First-principles data

Cs3PdCl7 (P4/mbm); HSE06; calculated E_gap 2.19 eV
NH4Zn4(NH3)(PO4)3 (P-1, No. 2); r²SCAN; average Bader volume of Zn 10.8 Å^3; average Bader volume of P 2.8 Å^3; average Bader volume of O 16.4 Å^3; average Bader volume of N 15.5 Å^3; average Bader volume of H 3.1 Å^3
Rb2ZnPd3F12 (C2/m, No. 12); HSE06; calculated E_gap 0.00 eV
KSr2PuCl8 (P2/m, No. 10); r²SCAN+rVV10; saturation magnetisation μ_0M_s 0.15 T
Ba2Ni3Si5 (Ibam); r²SCAN; unscreened Drude plasma energy 2.34 eV; smallest principal Drude plasma energy ħω_p 0.76 eV; first (lowest) plasmon energy 12.49 eV; solar absorptance of an opaque sample 53 %; light transmittance τv of a 10 nm layer 32 %; width of the hyperbolic region 0.32 eV
WNi2Ru (P4/mmm, No. 123); r²SCAN; reflectivity (450 nm) 61 %; reflectivity (550 nm) 64 %; reflectivity (633 nm) 68 %; reflectivity (650 nm) 67 %
KSrCuH4 (P21/m); r²SCAN; electron effective mass along the b axis 0.61 mₑ; effective mass mn* for electrons 2° away from the c axis 0.65 mₑ; electron effective mass at 2° from the normal to the bc plane 0.88 mₑ
CaIn2SnBr6 (R3); r²SCAN+rVV10; principal component of the electric field gradient at the calcium site 0.52 ×10²¹ V/m²; EFG asymmetry parameter η at the Ca site 0.00; Ca quadrupolar coupling constant CQ (absolute value) 0.511 MHz; highest Ca NQR frequency 0.109 MHz; principal component of the electric field gradient at the tin site 1.44 ×10²¹ V/m²; EFG asymmetry parameter η at the Sn site 0.00
BaV4O9 (P2/c); r²SCAN+U; stiffness matrix element C44 66.2 GPa; stiffness matrix element C55 49.6 GPa; stiffness matrix element C66 55.2 GPa; stiffness matrix element C15 -22.7 GPa; stiffness matrix element C25 -24.8 GPa; stiffness matrix element C35 -24.9 GPa
C7H7NO5S (P-1, No. 2); r²SCAN+rVV10; electron occupation of the 2p subshell per nitrogen atom 2.0; normalized first moment of the occupied N 2p projected density of states about the VBM -7.31 eV; electron occupation of the 3p subshell per sulfur atom 1.4; normalized first moment of the occupied S 3p projected density of states about the VBM -6.43 eV
CsK2TaO4 (I-42m, No. 121); r²SCAN; r2SCAN band gap before spin-orbit correction 4.43 eV
NiPt2Cu2 (C2/m, No. 12); r²SCAN; ρλ along the worst axis 13.0 ×10⁻¹⁶ Ω m²; degree of transport spin polarisation 47 %